Crystal  Space group  System  measured  Functional  Remark  Result
inverse trirutile WV2O6  -  substitutional aluminum impurity at the vanadium site, sublattice concentration 1/8  -  HSE03  -  total spin magnetic moment of the cell 14 μ_B; max. atomic spin moment ms 1.630 μ_B
Sr3Al2O6  I4/mmm, tetragonal  substitutional sulfur impurity at the oxygen site (next to 2 Al), sublattice concentration 1/24  undoped Sr3Al2O6 (Pa-3): band gap 6.3 eV  HSEsol  -  computed largest eigenvalue gap in the neighborhood of the Fermi level 2.782 eV; computed E_LUMO − E_HOMO 2.782 eV
K2AuI3Br2  P-1, triclinic  -  -  mBEEF  doubtful  hole effective mass mh* harmonically averaged over directions 0.156 mₑ
CrB-type MnB  -  (100) face, 4.4 Å thick layer  -  r²SCAN  -  surface formation energy 3.33 J/m²
Y4Cu3AgSe8  P3m1  -  -  MACE-MPA-0 (machine-learned potential)  -  E_f -1.22 eV per atom
WMo2CrN4  P-6m2  neutral Mo vacancy, 32-atom cell, from the pure elements  -  BEEF-vdW  doubtful: it includes the strain energy of another functional's geometry  energy of formation -0.13 eV
KAg3ZrSe4  P-43m, cubic  substitutional cadmium impurity at the silver site, doped with 8.33% cadmium  -  PBEsol  doubtful: the moment doesn't fit the electron count, so bands are partly filled on this k-mesh  total spin magnetic moment of the cell 0.750 μ_B; max. atomic spin moment ms 0.103 μ_B
MgNiGa  P-62m, hexagonal  -  -  PBEsol  -  density of states within about 0.4 eV of the Fermi energy 0.488 states/eV per atom
Sc3C2Sb  P63/mmc, hexagonal  substitutional tungsten impurity at the scandium site (3-fold site), sublattice concentration 1/18  -  r²SCAN  -  unit-cell edge length a 3.368 Å; cell parameter along the c axis 19.90 Å; average bond length at the dopant site (3 nearest neighbors) 1.988 Å; ΔV/V (per-atom volumes) -1.940 %
Co2PtPd  P4/mmm, tetragonal  (110) face, 7.5 Å thick layer  -  PBEsol  -  density of states within about 0.2 eV of the Fermi energy 1.463 states/eV per atom; spin polarisation of the electronic states near the Fermi level -71.18 %; max. atomic spin moment ms 2.093 μ_B
2H-WS2  -  substitutional iridium impurity at the tungsten site, sublattice concentration 1/8  -  r2SCAN+D3(BJ)  -  unit-cell edge length a 3.174 Å; cell parameter along the c axis 12.37 Å; average bond length at the dopant site (6 nearest neighbors) 2.444 Å; ΔV/V (per-atom volumes) 0.661 %
RbLiTeCl6  P312, trigonal  -  -  PBEsol  without LO-TO splitting  maximum zone-center phonon frequency (no LO-TO splitting) 304 1/cm
Au3Ag2In4  P3m1, trigonal  (11-20) face, 6.7 Å thick layer  -  WC  doubtful: it includes the strain energy of another functional's geometry  surface formation energy 0.86 J/m²
CdHg2STe2  Cmc21, orthorhombic  (010) face, 7.7 Å thick layer  -  TASK  -  conduction band minimum below the vacuum level 3.71 eV
CsTlTe  P3m1  -  -  PBEsol  -  computed minimum direct band gap 1.703 eV
Ag2In2Te3Se  C2, monoclinic  -  -  PET-MAD-S 1.6+D3(BJ) (machine-learned potential)  -  volume 31.8 Å³/atom
MgV2HfO6  R3, rhombohedral  -  -  r2SCAN+D3(BJ)-ATM  -  max. atomic spin moment ms 1.656 μ_B
D019 Fe3Ga  -  (10-10) face, 4.4 Å thick layer  -  HSEsol  doubtful: it includes the strain energy of another functional's geometry  surface formation energy 1.82 J/m²
LaCoPO  P4/nmm, tetragonal  (100) face, 5.8 Å thick layer  -  LDA  -  WF 3.65 eV
MgY2Ga2  P4/mbm, tetragonal  (100) face, 11.0 Å thick layer  -  HISS+SOC  -  computed VBM–CBM gap 0.00 eV
HfAuAg  P4/nmm  (100) surface, 5.1 Å film  -  PET-OMAD-S (machine-learned potential)  -  surface formation energy 1.78 J/m²
RbCl2F  P4/mmm, tetragonal  -  -  PBEsol  -  electron band mass 0.47 mₑ
BaCaCdSb2  Cmc21  (100) surface, 4.7 Å film  -  HSE06  -  computed minimum direct band gap 1.340 eV
Zr8Cu  I4/mmm, tetragonal  (100) face, 14.2 Å thick layer  -  PBEsol  -  surface formation energy 1.89 J/m²